Calculated properties

Q: What does r²SCAN+D3(BJ) give for a P-for-S substitution (next to 1 Mo and 2 Ti) in TiMo₃S₂Se₆ in Cm, monoclinic (1 in every 4 substituted)?
A: The unit cell dimension a is 26.03 Å, the unit-cell edge length b is 3.307 Å, the cell length c is 5.745 Å, the mean dopant–neighbour distance over the 3 closest atoms is 2.401 Å and the relative change in volume per atom is 0.233 %.

Q: What does DFT (r2SCAN) give for a Ta-for-Nb substitution in Cs₂RbNbOF₅ in I4mm, tetragonal (1 in every 4 substituted)?
A: The unit cell dimension a is 6.677 Å, the cell length c is 9.363 Å, the average nearest-neighbor distance at the doped site is 1.788 Å and the relative change in volume per atom is 0.154 %.

Q: What does DFT (r2SCAN) give for a Nb-for-Cu substitution in delafossite YCuO₂ in R-3m, rhombohedral (25% Nb-doped)?
A: The unit cell dimension a is 3.554 Å and the cell length c is 17.27 Å.

Task: estimate the DFT (r2SCAN) result for Cu₃Sn in I4/mmm, tetragonal.
Answer: unit cell dimension a 3.892 Å and cell length c 7.407 Å

Q: What does hybrid DFT (HSE06) give for Ta substituting for Zn in Cu2ZnSiS4 in Pmn21 (1 in 4)?
A: The unit cell dimension a is 7.414 Å, the unit-cell edge length b is 6.483 Å, the cell length c is 6.155 Å, the mean dopant–neighbour distance over the 4 closest atoms is 2.410 Å and the relative change in volume per atom is 0.905 %.

Task: estimate the DFT (r2SCAN) result for KRuO₃ in R-3m, rhombohedral.
Answer: unit cell dimension a 5.361 Å and cell length c 17.09 Å

Q: What does hybrid DFT (HSE06) give for Mg2Nb2O7 in P-1?
A: The unit cell dimension a is 5.279 Å, the unit-cell edge length b is 5.400 Å and the cell length c is 10.38 Å.

Task: estimate the hybrid DFT (HSE06) result for a P-for-S substitution in Rb₂AgTaS₄ in P-1, triclinic (1 in every 16 substituted).
Answer: unit cell dimension a 5.990 Å, unit-cell edge length b 7.587 Å, cell length c 12.45 Å, mean dopant–neighbour distance over the 2 closest atoms 2.423 Å and relative change in volume per atom 0.548 %

Q: What does DFT (r2SCAN) give for a Tl-for-In substitution (site 1 of 2) in Ti₂In₅ in P4/mbm, tetragonal (1 in every 20 substituted)?
A: The unit cell dimension a is 10.04 Å, the cell length c is 2.993 Å, the mean dopant–neighbour distance over the 10 closest atoms is 2.997 Å and the relative change in volume per atom is 0.323 %.

Task: estimate the DFT (r2SCAN) result for As substituting for S (site 3 of 3) in Cu2ZnSnS4 in Pmn21 (1 in 16).
Answer: unit cell dimension a 7.645 Å, unit-cell edge length b 6.618 Å, cell length c 6.328 Å, mean dopant–neighbour distance over the 4 closest atoms 2.400 Å and relative change in volume per atom 0.924 %

Task: estimate the DFT (r2SCAN) result for a Ba-for-La substitution in Rb₃LaCl₆ in R-3, rhombohedral (1 in every 4 substituted).
Answer: unit cell dimension a 8.263 Å, cell length c 19.90 Å, mean dopant–neighbour distance over the 6 closest atoms 3.022 Å and relative change in volume per atom 2.593 %

Task: estimate the DFT (r2SCAN) result for Sc₂Pd₄ZnIn in R-3m, rhombohedral.
Answer: unit cell dimension a 4.540 Å and cell length c 22.32 Å

Q: What does DFT-PBEsol give for V₂FeNiSn₂ in I-42d, tetragonal?
A: The unit cell dimension a is 5.759 Å and the cell length c is 11.50 Å.

Q: What does r²SCAN+D3(BJ) give for S substituting for Br in BaH5O3Br in P4/nmm (1 in 4)?
A: The unit cell dimension a is 4.548 Å, the cell length c is 11.62 Å, the mean dopant–neighbour distance over the 18 closest atoms is 3.580 Å and the relative change in volume per atom is -0.802 %.

Q: What does DFT (r2SCAN) give for an O-for-N substitution (next to 1 Hf, 1 Ti and 4 Zr) in HfZr₃TiN₅ in I4mm, tetragonal (20% O-doped)?
A: The unit cell dimension a is 3.188 Å, the cell length c is 22.73 Å, the mean dopant–neighbour distance over the 6 closest atoms is 2.287 Å and the relative change in volume per atom is 0.117 %.

Q: What does hybrid DFT (HSE06) give for Cd₃HgS₃Te in P1, triclinic?
A: The unit cell dimension a is 4.291 Å, the unit-cell edge length b is 7.430 Å, the cell length c is 8.218 Å, the density ρ is 5.662 g/cm3, the average nearest-neighbor distance is 2.590 Å and the mean nearest-neighbour (NN) distance of mercury for a coordination number of 4 is 2.646 Å.

Task: estimate the DFT (r2SCAN) result for MgSeO₃ in Pnma, orthorhombic.
Answer: unit cell dimension a 5.914 Å, unit-cell edge length b 7.643 Å, cell length c 5.002 Å, density ρ 4.444 g/cm3, average nearest-neighbor distance 1.802 Å and shortest interatomic distance d_min 1.725 Å

Q: What does DFT-PBEsol give for MgY5Sc4 in P4/mmm?
A: The unit cell dimension a is 3.444 Å, the cell length c is 22.85 Å, the density ρ is 3.975 g/cm3, the average nearest-neighbor distance is 3.336 Å and the shortest interatomic distance d_min is 3.329 Å.

Q: What does DFT (r2SCAN) give for W substituting for Pt in orthorhombic PtSi in Pnma (1 in 16)?
A: The unit cell dimension a is 5.603 Å, the unit-cell edge length b is 3.567 Å, the cell length c is 6.028 Å, the mean dopant–neighbour distance over the 10 closest atoms is 2.679 Å and the relative change in volume per atom is -0.125 %.

Task: estimate the DFT (r2SCAN) result for CsAlF₄ in P-62m, hexagonal.
Answer: unit cell dimension a 9.468 Å and cell length c 3.716 Å
When it is measured, a = 9.5, c = 3.713 Å (CsCrF4 type).

Q: What does DFT (r2SCAN) give for W₅AlN₆ in P3m1, trigonal?
A: The unit cell dimension a is 2.936 Å and the cell length c is 18.48 Å.

Task: estimate the DFT (r2SCAN) result for a Se-for-Te substitution (site 1 of 2) in CdZn₃S₂Te₂ in P3m1, trigonal (1 in every 8 substituted).
Answer: unit cell dimension a 4.142 Å, cell length c 13.51 Å, mean dopant–neighbour distance over the 4 closest atoms 2.471 Å and relative change in volume per atom -1.451 %

Task: estimate the DFT (r2SCAN) result for AgTlS in Pnma.
Answer: unit cell dimension a 9.238 Å, unit-cell edge length b 4.401 Å and cell length c 7.178 Å

Task: estimate the DFT (r2SCAN) result for Ag substituting for Au in Rb3AuSn4 in Pmmn (1 in 4).
Answer: unit cell dimension a 7.264 Å, unit-cell edge length b 13.20 Å, cell length c 6.639 Å, mean dopant–neighbour distance over the 4 closest atoms 2.832 Å and relative change in volume per atom 0.223 %

Q: What does DFT (r2SCAN) give for a Se-for-As substitution (next to 3 Ga and 1 In) in InGa₃N₂As₂ in Pm, monoclinic (1 in every 8 substituted)?
A: The unit cell dimension a is 6.081 Å, the unit-cell edge length b is 3.678 Å, the cell length c is 6.397 Å, the mean dopant–neighbour distance over the 4 closest atoms is 2.513 Å and the relative change in volume per atom is 0.751 %.

Task: estimate the DFT (r2SCAN) result for CaRuGa₂ in Pnma, orthorhombic.
Answer: unit cell dimension a 7.373 Å, unit-cell edge length b 6.803 Å, cell length c 5.997 Å, density ρ 6.196 g/cm3, average nearest-neighbor distance 2.612 Å and shortest interatomic distance d_min 2.528 Å

Task: estimate the DFT (r2SCAN) result for a Sc-for-In substitution in AgInTe₂ in I-42d, tetragonal (1 in every 8 substituted).
Answer: unit cell dimension a 6.520 Å, cell length c 12.83 Å, mean dopant–neighbour distance over the 4 closest atoms 2.800 Å and relative change in volume per atom -0.036 %

Task: estimate the DFT (r2SCAN) result for Ca2CuGe2 in C2/m.
Answer: unit cell dimension a 10.55 Å, unit-cell edge length b 4.353 Å and cell length c 10.54 Å

Q: What does HSE06+D3 give for AlGeS₃ in P-31m, trigonal?
A: The unit cell dimension a is 6.000 Å, the cell length c is 6.568 Å, the density ρ is 3.176 g/cm3, the average nearest-neighbor distance is 2.265 Å and the mean nearest-neighbour (NN) distance of aluminum for a coordination number of 6 is 2.453 Å.

Q: What does DFT (r2SCAN) give for V substituting for Ir in Ca4IrO6 in R-3c (1 in 4)?
A: The unit cell dimension a is 9.278 Å, the cell length c is 11.16 Å, the mean dopant–neighbour distance over the 6 closest atoms is 1.896 Å and the relative change in volume per atom is -0.754 %.

Task: estimate the DFT (r2SCAN) result for Y3Ni2AuIn3 in P31m.
Answer: unit cell dimension a 7.601 Å and cell length c 3.793 Å

Task: estimate the DFT (r2SCAN) result for NiCu2Al2 in R3m.
Answer: unit cell dimension a 2.684 Å and cell length c 30.23 Å